Within r2SCAN, a tin dopant on a gold site (SnAu) in hexagonal Au₂Nb (space group #191) (site fraction 1/18) is found to have a cell parameter a of 4.665 Å, a unit-cell parameter c of 2.773 Å, a ⟨d⟩ from the doped site to its 11 NNs of 2.922 Å and a change in cell volume per atom of 1.224 %.
the cubic AlIrTaTc (110) surface (space group #216) (slab thickness = 8.7 Å) was studied in r2SCAN+SOC (remark: doubtful: it includes the strain energy of another functional's geometry), where its surface energy γ equals 2.89 J m-2.